Calculated properties

Crystal & Space group & Functional & Formation energy per atom [eV per atom] \\
\hline
zinc pyroarsenate & C2/c, monoclinic & r²SCAN & -1.48 \\
titanium vanadium oxide (Ti$_{2}$VO$_{5}$) & Cmcm, orthorhombic & HSE & -3.03 \\
Zn$_{7}$Be$_{24}$GeTe$_{32}$ & Cm, monoclinic & r2SCANh & -0.48 \\
copper niobium oxide (Cu$_{2}$Nb$_{8}$O$_{21}$) & C2/m, monoclinic & r²SCAN & -2.65 \\